Simulation summary

C49 HfSi₂ (space group Cmcm)
functional: r²SCAN
ΔHf: -0.6 eV per atom

Na6Fe3(PO4)4 (space group I-43d)
functional: r2SCAN+U
bulk modulus K: 34 GPa

Li₃GeSb₃Te₇ (space group P3m1)
functional: HSE06
calculated smallest valence-to-conduction band separation at the same k-point: 0.60 eV

NiPdS₃ (space group P1̄)
functional: r2SCAN+rVV10
net magnetic moment μ: 0.0 μ_B/atom

Ba₂Al₆SnTe₁₂ (space group C2)
functional: at 0 K, r2SCAN
maximum clamped Pockels coefficient r^S: 24.47 pm/V
n³r^S in the optimum orientation: 429.4 pm/V
max. n³r^S/ε (ε parallel to the field): 18.65 pm/V

Na3CaFe2(PO4)3 (space group Cmcm)
functional: r2SCAN+U
remark: without LO-TO splitting
maximum zone-center phonon frequency (no LO-TO splitting): 1151 cm⁻¹

MgZnCl4 (space group I41cd)
functional: HSE06
calculated smallest valence-to-conduction band separation at the same k-point: 6.08 eV

CaSn₂O₄ (space group Imma)
functional: r2SCAN+rVV10
mass per unit volume: 5.35 g cm⁻³
energy above the convex hull of competing phases: 132 meV atom⁻¹
cohesive energy of the solid: 5.06 eV per atom